DFT results

Calculations on the Mo-Pd compound MoPd in Pmma with GGA-PBEsol yield a DOS within ~0.2 eV of EF of 0.811 states/eV per atom and a mean Fermi speed of 3.667 10⁵ m/s.
With GGA-PBEsol, we obtain for the Cr-Pt compound CrPt3 in P6_3/mmc (spiral magnetic structure, 90° turn angle) an average nearest-neighbor distance of 2.707 Å.
With GGA-PBEsol, we obtain for tin zirconium oxide (SnZrO3) in P4mm (ε_[110] = -1%, uniaxial) a volume per atom of 14 Å^3/atom.
Calculations on the Hf-Fe-Al compound Hf5Fe4Al in P4/mmm with GGA-PBEsol yield a bulk modulus B0 of 162 GPa.
With MS0, we obtain for In4N3P in Cc an energy relative to the ordered Pm structure of 2.869 meV per atom.
Calculations on MnCdOS in Pmmn (udud magnetic order) with GGA-PBEsol (remark: doubtful) yield a relative total energy (ferromagnetic start = 0) of -65.06 meV per Mn atom.
With MACE-MPA-0 (machine-learned potential), we obtain for the V-Co-Pt compound V3Co2Pt in P4/mmm a c44 of 94.69 GPa, a Poisson's ratio νH in the Hill approximation of 0.319, a polycrystalline longitudinal sound velocity of 5.515 km s⁻¹, a polycrystalline transverse sound velocity of 2.844 km s⁻¹ and a Debye temperature (elastic) of 406.2 K.
Calculations on Mg3La2O6 in R3m with r²SCAN yield a theoretical band gap Eg of 1.1 eV.
With EAM (force field), we obtain for the Ti-Ta-Mo compound TiTa2Mo5 in I4/mmm a volume per atom of 16 Å^3/atom.
Calculations on Ca2RuO4 (dicalcium ruthenate) in Cmce (P = 8 GPa) with PBEsol+DMFT yield a theoretical band gap Eg of 0.0 eV.
With MACE-MPA-0 (machine-learned potential), we obtain for LaPtAlO6 in P312 (-1% biaxial strain in the (10-10) plane) an E_strain of 1.499 meV per atom and a ⟨σ∥⟩ (tension positive) of -1.821 GPa.
Calculations on Sc2BeSiN4 in I-42m with r²SCAN yield a Debye temperature (elastic) of 580.4 K.